First-principles data

PET-MAD-S 1.6+D3(BJ) (machine-learned potential) gives a sheet of CaPS3 in R-3 (1 layer) an energy of cleavage of 0.24 J m-2. rVV10 gives a 2D form of AlPSe$_{3}$ in R3, no. 146 (4 layers thick) an energy of cleavage of 0.40 J m-2. r2SCAN+D3(BJ) gives a 2D form of 16H polytype of CdI$_{2}$ in P6$_{3}$mc, no. 186 (2 layers thick) an energy of cleavage of 0.20 J m-2. r2SCAN+rVV10+SOC predicts that a 2D slab of TaHfS2Se2 in C2/m (2 monolayers) has an energy of cleavage of 0.37 J m-2. r2SCAN+rVV10 gives a 2D form of FePbO$_{3}$ in R$\bar{3}$, no. 148 (2 layers thick) an energy of cleavage of 0.23 J m-2. r2SCAN+D3(BJ) predicts that a 2D form of SiSTe in P2$_{1}$/c, no. 14 (2 layers thick) has an energy of cleavage of 0.23 J m-2. rVV10 gives a 2D form of As$_{2}$Se$_{3}$ in P$\bar{3}$m1, no. 164 (layer count 1) an energy of cleavage of 0.40 J m-2. r2SCAN+rVV10 predicts that a 2D form of ScInSnF$_{6}$ in P3, no. 143 (2 layers thick) (remark: doubtful) has an energy of cleavage of 0.37 J m-2. rVV10 predicts that a sheet of ScBr2I in C2/m (2 layers) has an energy of cleavage of 0.26 J m-2. r2SCAN+D3(BJ)-ATM+SOC predicts that a 2D form of ScI$_{3}$ in R$\bar{3}$, no. 148 (3 layers thick) has an energy of cleavage of 0.18 J m-2. rVV10 predicts that a 2D form of LaHCl$_{2}$ in R3m, no. 160 (2 layers thick) has an energy of cleavage of 0.26 J m-2. HSE06+D3 predicts that a sheet of orthorhombic SiAs2 in Pbam (3 layers) has an energy of cleavage of 0.26 J m-2.